According to r2SCAN+rVV10, Ti substituting for Cu in delafossite LaCuO2 in R-3m (1 in 8) has a total magnetic moment per cell of 3 Bohr magnetons.

According to hybrid DFT (HSE06), ZnAt$_{2}$ in I$\bar{4}$2d, No. 122 has a unit-cell edge length a of 6.683 angstrom and a unit cell dimension c of 11.72 angstrom.

According to DFT (r2SCAN), Pd$_\text{Pt}$ (site 2 of 2) in alpha-NbPt$_{3}$ (1 out of 24) has a unit-cell edge length a of 4.590 angstrom, a b-axis length of 5.565 angstrom, a unit cell dimension c of 4.895 angstrom, a mean dopant–neighbour distance over the 12 closest atoms of 2.808 angstrom and a change in cell volume per atom of -0.060 %.

At the hybrid DFT (HSE06) level, Eu$_\text{Sr}$ in strontium bismuth arsenide (SrBiAs) in C2/c, No. 15 (1 out of 10) shows an electronic DOS in a window of about ±0.4 eV centered on the Fermi energy of 0.267 states/eV per atom, a spin polarisation in the vicinity of the Fermi level of 0.78 %, a total magnetic moment per cell of 6.97 Bohr magnetons and a maximum atom-resolved spin moment of 6.979 Bohr magnetons.

According to DFT (r2SCAN), Ag$_\text{Mn}$ (7-fold site) in manganese selenide (MnSe) in Pmm2, No. 25 (1 out of 12) (remark: doubtful: the moment doesn't fit the electron count, so bands are partly filled on this k-mesh) has a total magnetic moment per cell of 4.5 Bohr magnetons and a maximum atom-resolved spin moment of 4.384 Bohr magnetons.

At the DFT-LDA level, Cr$_\text{Sn}$ (site 1 of 2) in zirconium tin selenide (ZrSn$_{3}$Se$_{8}$) in P$\bar{1}$, No. 2 (1 out of 6) (remark: doubtful: the moment doesn't fit the electron count, so bands are partly filled on this k-mesh) shows a total magnetic moment per cell of 2.585 Bohr magnetons and a maximum atom-resolved spin moment of 2.911 Bohr magnetons.

According to DFT (r2SCAN), Hf$_\text{Ta}$ (site 1 of 3) in tantalum molybdenum carbide (Ta$_{6}$MoC$_{7}$) in C2/m, No. 12 (1 out of 18) has an electronic DOS in a window of about ±0.4 eV centered on the Fermi energy of 0.320 states/eV per atom.

At the GLLB-SC level, I substituting for Br (site 2 of 3) in a sheet of AuAlClBr3 (1 in 18) shows a computed widest gap in the density of states around E$_{F}$ of 5.263 eV and a computed electronic gap between occupied and empty levels of 5.263 eV.

According to r2SCAN+D3(BJ)+SOC, the (0 0 1) surface plane of strontium platinum germanide (SrPtGe) in P2$_{1}$3, No. 198 (13.2-Å-thick slab) has a γ$_{surf}$ of 1.32 J/m².

According to r2SCAN+rVV10, Te$_\text{Ga}$ in InGaO$_{3}$ II (12.5% Te-doped) (remark: doubtful: the moment doesn't fit the electron count, so bands are partly filled on this k-mesh) has a total magnetic moment per cell of 0.654 Bohr magnetons and a maximum atom-resolved spin moment of 0.113 Bohr magnetons.

At the SevenNet-0 (machine-learned potential) level, lanthanum aluminum lead germanide (La$_{2}$Al$_{2}$Pb$_{3}$Ge) in P3m1, No. 156 shows an average volume per atom of 28.6 A^3/atom.

According to DFT (r2SCAN), Va$_\text{O}^{×}$ in heterogenite-3R (HCoO$_{2}$) (supercell size: 64 atoms) has a maximum host-atom displacement of 0.209 angstrom.